SevenNet-l3i5 (machine-learned potential) predicts that Bi replacing Ge in Sr3GeO (space group Imma, #74) (1 in 8) has a substitution energy of -0.86 eV. HSE gives W substituting for Au in Au3Cu (space group Pm-3m) (1 in 24) a substitution energy of 2.87 eV. HSE predicts that Al replacing Pb (site 2 of 4) in SnPb4Se4Te (space group Cm, #8) (1 in 12) (remark: doubtful: it includes the strain energy of another functional's geometry) has a substitution energy of 0.66 eV. r²SCAN gives In replacing Ti (15-fold site) in hexagonal pentatitanium trisilicide (1 in 20) a substitution energy of 1.90 eV. r2SCAN+rVV10 predicts that Ni replacing Cu in Al3CuY2 (space group P3m1, #156) (1 in 4) has a substitution energy of 0.02 eV. r²SCAN predicts that Si replacing In (site 1 of 2) in Al3GaIn2P6 (space group P3m1, #156) (1 in 6) has a substitution energy of 1.08 eV. HSE06+D3(BJ) gives Te replacing S (site 2 of 4) in TiHfS2Se2 (space group P3m1, #156) (1 in 12) (remark: doubtful: it includes the strain energy of another functional's geometry) a substitution energy of 1.64 eV. MACE-MPA-0 (machine-learned potential) gives Zr replacing Sc in Rh9HfSc2 (space group P4/mmm, #123) (1 in 8) a substitution energy of -0.32 eV. HSE gives Hf substituting for Bi in LiSn2BiSe4 (space group P2/m) (1 in 4) a substitution energy of -2.48 eV. GGA-PBEsol gives Rb replacing Ba (12-fold site) in Nb2SrBa3O9 (space group P-3m1, #164) (1 in 9) a substitution energy of 4.48 eV. GGA-PBEsol predicts that Sc replacing La in hexagonal lanthanum oxide (space group P-3m1, #164) (1 in 18) has a substitution energy of 0.36 eV. r²SCAN predicts that Y substituting for W in triclinic CuWO4 (space group P-1) (1 in 4) (remark: not the ground state) has a substitution energy of 1.64 eV. GGA-PBEsol predicts that Bi replacing Si in silicon pyrophosphate (SiP2O7) (space group P21/c, #14) (1 in 4) (remark: doubtful) has a substitution energy of 6.85 eV. LDA gives Sn replacing Mg (4-fold site) in beta′-Mg9Si5 (1 in 18) (remark: doubtful: it includes the strain energy of another functional's geometry) a substitution energy of 1.06 eV. MACE-MPA-0 (machine-learned potential) predicts that Cl replacing S (site 3 of 3) in Ca6S5 (space group C2/m, #12) (1 in 15) has a substitution energy of 0.86 eV. MACE-MPA-0 (machine-learned potential) gives Pt replacing Ir in ZnNiIrTa (space group I-4m2, #119) (1 in 8) a substitution energy of -0.13 eV.